1. C40 NbSi2 [P6222], dilute Sb solute: r²SCAN enthalpy of dissolution per Sb atom 1.20 eV, Sb solution enthalpy at saturation 1.29 eV, misfit volume of Sb 9.1 Å^3
2. Hf2CuGe4 [Cmcm], dilute Sb solute: r²SCAN enthalpy of dissolution per Sb atom 0.38 eV, Sb solution enthalpy at saturation 0.51 eV, misfit volume of Sb 8.1 Å^3, enthalpy of solution at saturation relative to that from the pure element 0.13 eV
3. cubic Co₁₀GaB₃ [#225], dilute Sb solute: r²SCAN enthalpy of dissolution per Sb atom 0.22 eV, Sb solution enthalpy at saturation 0.41 eV, misfit volume of Sb 4.2 Å^3
4. orthorhombic YZr₄N₆ [#63], dilute Sb solute: r²SCAN enthalpy of dissolution per Sb atom 3.15 eV, Sb solution enthalpy at saturation 3.15 eV, misfit volume of Sb 3.9 Å^3